[scalar-relativistic LDA] free pair of neutral iron and xenon atoms, lowest state found, referenced to the free atoms (remark: not checked against measurements): interatomic potential energy U(r) at r = 0.7 Å = 657.3 eV, interatomic potential energy U(r) at r = 0.8 Å = 407.0 eV, interatomic potential energy U(r) at r = 0.9 Å = 254.3 eV, interatomic potential energy U(r) at r = 1 Å = 157.8 eV, interatomic potential energy U(r) at r = 1.1 Å = 100.3 eV, interatomic potential energy U(r) at r = 1.2 Å = 66.43 eV
[B3LYP-D4/C-PCM] second transition state in the aqueous cleavage of the Si-N bond of Si(OH)3-N(SiH3)2 (a cluster model of silicon nitride) by NH2OH (by its O), 3 further explicit waters, etchant at 1 mol/L, associative path; at this point: H transfer: Si–N_LG distance (LG: leaving group) = 1.967 Å, magnitude of the imaginary frequency ν‡ = 1050 cm-1
[ωB97M-V//r2SCAN+rVV10] (101)-oriented α-cristobalite SiO2 with surface Si–H species at an areal density of 4.9 nm⁻², reaction Si-H* + SiMe3(NMe2) → Si-SiMe3* + HNMe2 (SiMe3(NMe2) = (dimethylamino)trimethylsilane), cell footprint 1.63 nm² (remark: not checked against measurements): energy change of reaction from isolated reactants to adsorbed products = 0.34 eV, reaction energy from the separated reactants to the separated products = 0.54 eV, gaseous product desorption energy = 0.20 eV
[r2SCAN+rVV10] bare (111) face of copper, inhibitor layer of 3-hexyne (bound by hexyne → C6H9* + ½ H2), cell footprint 1.48 nm² (remark: this method missed its lab check on layers' densities and losses): mean reaction energy of the molecules added between 0 and 0.7 per nm² = -0.95 eV, mean reaction energy of the molecules added between 0.7 and 1.3 per nm² = -0.86 eV, mean reaction energy of the molecules added between 1.3 and 2 per nm² = -0.86 eV, mean reaction energy of the molecules added between 2 and 2.7 per nm² = -0.57 eV, mean reaction energy of the molecules added between 2.7 and 3.4 per nm² = 0.09 eV
[r2SCAN+rVV10] the 180° domain wall on (21-30) in wurtzite GaN, an IDB* with a kink every 2½ cells, whose step moves those kinks, at +1% biaxial strain across the polar axis (remark: not checked against measurements; small changes of the gap are unreliable): calculated energy gap (of a single domain, on the supercell's k-mesh) = 2.26 eV, calculated energy gap (with the walls, on the supercell's k-mesh) = 2.24 eV, valence-band offset relative to a single domain = 0.05 eV, E_c − E_c(single domain) = 0.02 eV
[r2SCAN molecular dynamics] Si(111) with an on-top H monolayer (one per top Si) in which Br replaces H at an areal density of 5.2 nm⁻², recoil ejection of Br from the surface, individual trajectory of bromine recoiling perpendicularly outward from the very top of the slab, initial kinetic energy 4.904 eV, 1 Br–Si bond to the surface, 0 K, 1.15 nm² cell: potential energy change at 16.19 fs = 0.84 eV, potential energy change at 33.79 fs = 1.81 eV, potential energy change at 53.59 fs = 2.72 eV, potential energy change at 82.19 fs = 3.68 eV, potential energy change at 115.19 fs = 4.08 eV
[r2SCAN+rVV10//rev-vdW-DF2] reaction Al(C2H5)(acac)* → Al(acac)* + C2H5* on Al/Rh-terminated RhAl(110), acac: acetylacetonate (remark: the same calculation in rev-vdW-DF2 missed its lab check): reaction barrier measured from the adsorbed reactant = 0.91 eV
[RPBE//r2SCAN+rVV10] clean (101) surface of anatase TiO2 with 5.2 O nm⁻² exchanged for Cl at a ratio of 2 Cl per O, reaction O(surface) + Cl2(g) → 2 Cl(surface) + 1/2 O2(g), simulation cell with a 1.16 nm² cross-section parallel to the surface (remark: not checked against measurements): avg. reaction energy, zero to current coverage = 0.68 eV
[r2SCAN with semicore states] In-Zn-O in the amorphous phase (In:Zn at. ratio 1:5), O atom (bonded to 1 In and 3 Zn at 2.01 to 2.15 Å), defect-free, melt-quenched sample 2 (remark: such values missed their lab check; a learned potential made the glass): NQCC C_Q for ¹⁷O = -1.37 MHz
[ωB97M-V/SMD//B3LYP-D4 with no outer waters] ligand exchange reaction [Mn(NH3)3(H2O)3]²⁺ + NH3 → [Mn(NH3)4(H2O)2]²⁺ + H2O in water (remark: this method missed its lab check; the method's mean absolute error on like measurements is 8.1 log units): log10 of the stability constant at 25 °C = 2.5, standard Gibbs energy of reaction (Δ_rG°) at 25 °C = -14.4 kJ mol⁻¹
[PBEsol on rescaled r2SCAN geometries] hexagonal molybdenum monophosphide (MoP) (space group P-6m2), unsupported (0001) film with a thickness of 1.43 nm, made, 9 atomic layers, Mo-terminated on both sides, T = 300 K, transport along [11-20] (remark: not checked against measurements): ballistic conductance per unit width at E − E_F = -0.2 eV = 13.7 G₀/nm, ballistic conductance per unit width at E − E_F = -0.1 eV = 12.5 G₀/nm, ballistic conductance per unit width at E − E_F = +0.1 eV = 10.6 G₀/nm, ballistic conductance per unit width at E − E_F = +0.2 eV = 11.0 G₀/nm
[PW6B95-D3(BJ)//ωB97X-D3(BJ) (ωB97X-V for some structures)] the reactant complex of the gas-phase oxygen transfer Ru(PhEt) + N2O → RuO(PhEt) + N2, triplet; PhEt: ethylbenzene (remark: not checked against measurements): H(298 K) − ΣH(free reactants, 298 K) = -72.7 kJ mol⁻¹
[r²SCAN] orthorhombic intermetallic Ba2Pd (space group Pnma), structure optimized with r2SCAN, axes chosen so that c > a > b: specific Sharvin conductance, (111) plane = 0.243 ×10¹⁵ S/m²
[harmonic transition-state theory on RPBE//rev-vdW-DF2] Mo(C6H6)(CO)3* fragmentation step giving Mo(C6H6)(CO)2* + CO* on an Mo(110) slab (remark: it probably has a faster way to split): decadic logarithm of the forward rate coefficient in s⁻¹ at 200 °C = 7.7, decadic logarithm of the forward rate coefficient in s⁻¹ at 300 °C = 8.7, decadic logarithm of the forward rate coefficient in s⁻¹ at 400 °C = 9.3, lg(k_rev/s⁻¹) at 300 °C, site-normalised, unit coverages = 3.8, log10 γ at 300 °C, γ = reaction probability per gas-surface collision = 0.0
[GGA-PBEsol] Al4 cluster on Ag(111), non-reacted adsorption configuration (remark: the same calculation in r2SCAN+rVV10 missed its lab check): energy of the heaped or upright form less the flat-lying form = 0.61 eV
[harmonic transition-state theory on RPBE//rev-vdW-DF2] reaction Pt(cyclo[CH2CH2CHCHCH2CHCHCH])* → Pt* + cyclo[CH2CH2CHCHCH2CHCHCH]* on Si-terminated PtSi(011) (axes b < a < c) (remark: the surface itself rearranges; a much lower path may exist; no saddle, and the path may rise further): lg(k_rev/s⁻¹) at 300 °C, site-normalised, unit coverages = 12.1
[LAK on r2SCAN geometries] a-InGaZnO (In:Ga:Zn = 2:1:2), O atom (bonded to 3 In; to 3 In and 1 Zn without the defect; 3.50 Å from the defect) at interstitial H (charge -1; as a hydroxyl; nearest metals Zn at 2.3 Å, Zn at 2.4 Å, In at 2.5 Å, In at 2.7 Å and In at 3.3 Å) (remark: such values missed their lab check; a learned potential made the glass; metals trap two of the electrons, and in HSE06 such forms are almost never as stable as charge +1; includes a lasting rearrangement of the glass): NQCC C_Q for ¹⁷O = 4.36 MHz
[optB88-vdW//rev-vdW-DF2] the reaction SiHI* → SiI* + H* on Si-terminated CoSi2(111) (remark: the same calculation in rev-vdW-DF2 missed its lab check): reaction barrier measured from the adsorbed reactant = 0.75 eV
[ωB97M-V/SMD//B3LYP-D4] reaction of aqueous HF with Si(GeH3)2(SiH3)-H (a cluster model of SiGe) that breaks the Si-H bond, associative attack at 1 molar etchant, with 3 more water molecules included explicitly (remark: this method missed its lab check; the change with temperature is unreliable): overall free-energy barrier ΔG‡ (80 °C, largest climb from the reactants or any earlier minimum) = 98.4 kJ mol⁻¹, log10 of the per-bond transition state theory rate in s⁻¹ at 80 °C in 1 M etchant = -1.7
[GGA-PBEsol] hydroxylated (-111) surface of monoclinic HfO2 with 2.3 terminal OH/nm² and 2.3 bridging OH/nm², band of the bend of OH bonded to two Hf (the highest in wavenumber of 5 such; 2 modes per cell) at the reacting site after the step (O)2HfCl2* + H2O → (O)2HfCl(OH)* + HCl (earlier: HfCl4 binds at O-H and loses Cl as HCl, then the grafted group loses Cl as HCl to another O-H), cell covering 1.3 square nanometres (remark: such values missed their lab check in r2SCAN+rVV10; the product may have lower forms): harmonic vibrational frequency (intensity-weighted average) = 1137 cm-1
[r2SCAN with semicore states] Ga-Zn-O in the amorphous phase (Ga:Zn at. ratio 1:1), O atom (bonded to 2 Ga and 1 Zn at 1.81 to 2.16 Å), defect-free, melt-quenched sample 1 (remark: such values missed their lab check; a learned potential made the glass): NQCC C_Q for ¹⁷O = 4.70 MHz
[r2SCAN+rVV10] Cl-terminated Si(001)-(2×1) with one subsurface P atom directly below the reaction site, reaction H2(g) + Cl* → H* + HCl(g) (exchange with a surface group; the two bonds swap partners) at a surface Si atom, cell cross-section 2.36 nm² parallel to the surface: length of the newly formed H-Si bond in the product = 1.49 Å
[LC-ωPBE-D3(BJ)/SMD//B3LYP-D4] Si-H scission by H2O (aq., Si(GeH3)(OH)2-H cluster for SiGe), associative pathway in pure water, 3 extra explicit H2O (remark: this method missed its lab check): complexation free energy at 25 °C (reactant complex minus separated reactants) = 9.4 kJ mol⁻¹, Gibbs free energy of the intermediate (adduct) relative to the separated reactants at 25 °C = 94.4 kJ mol⁻¹, G_rel of the second TS (Si–H bond rupture with H transfer, 25 °C, zero at the isolated reactants) = 101.3 kJ mol⁻¹, ΔG(separated reactants → product complex) at 25 °C = -64.7 kJ mol⁻¹
[r²SCAN] a-InGaZnO (In:Ga:Zn = 1:3:2), O atom (neighbours Ga at 1.82 Å (which has 4 O), Zn at 1.94 Å (4 O), Ga at 1.97 Å (4 O); 2.6 Å from the defect) at interstitial H (charge -1; as H on metal; nearest metals Ga at 1.6 Å, Zn at 1.8 Å, Ga at 3.0 Å, Ga at 3.3 Å and Zn at 3.4 Å) (remark: not checked against measurements; a learned potential made the glass; usually not the lowest form at this charge; without the cell's charged background, about 0.2 eV higher per unit of positive charge; with the core hole its sign may differ): initial-state O 1s binding energy relative to the average for oxygen in the defect-free film = -0.29 eV, initial-state oxygen 1s core-electron binding energy minus that of the same atom without the defect = -0.55 eV